Simulation summary

Calculations on a manganese dopant on a nickel site in Mg1 Ni2 P2 (I4/mmm, #139) (1 in 10) with SevenNet-0 (machine-learned potential) yield a ΔE_sub of -0.1 eV.
Calculations on an iridium dopant on a rhodium site in Rh1 Sn2 (I4/mcm, #140) (1 in 8) with r2SCAN+SOC yield a ΔE_sub of 0.5 eV.
With DFT (PBEsol), we obtain for a titanium dopant on a vanadium site in spinel FeV2O4 (1 in 8) a ΔE_sub of -1.8 eV.
Calculations on a germanium dopant on a gallium site (site 1 of 3) in Al2 Ga3 In3 Sb8 (Cm, #8) (1 in 9) with DFT (PBEsol) (remark: doubtful) yield a ΔE_sub of 0.7 eV.
With TM, we obtain for Sc substituting for Hf in HfMoFe4 (F-43m) (1 in 4) (remark: doubtful: it includes the strain energy of another functional's geometry) a ΔE_sub of 0.4 eV.
With HSE06 hybrid DFT, we obtain for Y substituting for Zr in Mg2HfZrN4 (P2/m) (1 in 4) a ΔE_sub of 2.9 eV.
Calculations on a lithium dopant on a mercury site in Ga2 Hg1 Se3 Te1 (P1, #1) (1 in 5) with r2SCAN meta-GGA yield a ΔE_sub of -0.9 eV.
With PET-MAD-S 1.6 (machine-learned potential), we obtain for a silicon dopant on an arsenic site in As2 Ca1 Cu2 (P-3m1, #164) (1 in 18) a ΔE_sub of 1.1 eV.
With DFT-LDA, we obtain for Al substituting for Zn in CaAu2Zn2Ga2 (R-3m) (1 in 8) (remark: doubtful: it includes the strain energy of another functional's geometry) a ΔE_sub of -0.4 eV.
With DFT (PBEsol), we obtain for a potassium dopant on a lanthanum site (9-fold site) in Ge3 La2 Pt2 (P21/m, #11) (1 in 8) a ΔE_sub of 2.6 eV.
Calculations on S substituting for N (next to 3 Ti and 3 V) in ZrTiVN3 (P3m1) (1 in 12) with PET-OMAD-S (machine-learned potential) yield a ΔE_sub of 1.6 eV.
Calculations on Cl substituting for S (site 2 of 2) in In5GaSe4S2 (P3m1) (1 in 6) with HSE06+D3(BJ) (remark: doubtful: it includes the strain energy of another functional's geometry) yield a ΔE_sub of 1.2 eV.
Calculations on an aluminum dopant on a boron site (site 3 of 3) in B3 Hf2 (Cmcm, #63) (1 in 30) with PET-OMat-S (machine-learned potential) yield a ΔE_sub of 2.4 eV.
Calculations on an iron dopant on a platinum site in Ag3 Pt1 (Pm-3m, #221) (1 in 8) with HSE06 hybrid DFT (remark: doubtful: it includes the strain energy of another functional's geometry) yield a ΔE_sub of 1.4 eV.
Calculations on an oxygen dopant on a sulfur site in chalcopyrite CuAlS2 (I-42d, #122) (1 in 16) with DFT (PBEsol) yield a ΔE_sub of -1.8 eV.
Calculations on Sb substituting for Hf (next to 6 Se) in a sheet of Hf3Zr2S4Se6 (1 in 6) with PET-OMat-S (machine-learned potential) yield a ΔE_sub of 3.8 eV.
With r2SCAN+SOC, we obtain for a calcium dopant on a lanthanum site in Cu2 La1 Sb2 Sr1 (P-3m1, #164) (1 in 4) a ΔE_sub of 0.6 eV.
With r2SCAN meta-GGA, we obtain for a sulfur dopant on a chlorine site in Cl2 I2 K2 Mg1 (I4/mmm, #139) (1 in 10) a ΔE_sub of 2.8 eV.
With PET-MAD-S 1.6 (machine-learned potential), we obtain for a hafnium dopant on a zirconium site in Ag1 S4 Zr2 (I41/amd, #141) (1 in 8) a ΔE_sub of 0.1 eV.
With DFT-LDA, we obtain for a fluorine dopant on a nitrogen site (next to 3 Mo and 2 Zr) in Mo1 N2 Zr1 (P-6m2, #187) (1 in 16) (remark: doubtful: it includes the strain energy of another functional's geometry) a ΔE_sub of -1.3 eV.
With WC, we obtain for a zirconium dopant on a lanthanum site in Cu1 La1 O3 (Ama2, #40) (1 in 8) (remark: doubtful: it includes the strain energy of another functional's geometry) a ΔE_sub of -0.7 eV.
With MACE-MPA-0 (machine-learned potential), we obtain for a scandium dopant on a plutonium site in Al2 Pd5 Pu1 (C2/m, #12) (1 in 4) a ΔE_sub of -1.0 eV.
With TM, we obtain for Ca substituting for Mg (site 2 of 2) in Mg4ScSe5 (I4/mmm) (1 in 20) (remark: doubtful: it includes the strain energy of another functional's geometry) a ΔE_sub of -1.5 eV.
With HSE06 hybrid DFT, we obtain for Fe substituting for Co (site 1 of 2) in Co3B2O6 (Pnnm) (1 in 12) (remark: not the ground state) a ΔE_sub of 0.0 eV.